Calculated properties

[an optimally tuned hybrid with spin-orbit coupling] cubic AlSb: theoretical band gap = 1.66 eV [measured: band gap 1.6 eV (sphalerite, 298 K)]